Calculated properties

aqueous species Hg(C$_{10}$H$_{12}$N$_{2}$O$_{8}$)(H$_{2}$O)²⁻, distorted capped trigonal prismatic, singlet, ligand bound by 2 amine N and 4 carboxyl O; ligand, in any protonation state: ethylenediaminetetraacetate
functional: ωB97M-V/SMD//B3LYP-D4 with no outer waters
Hg charge in Knizia's intrinsic atomic orbital scheme: 1.44 e
intrinsic atomic orbital charge on the ethylenediaminetetraacetate ligand: -3.43 e
intrinsic atomic orbital (IAO) charge of the aqua ligand: -0.01 e
net atomic charge of the most positive H from IAO population analysis: 0.414 e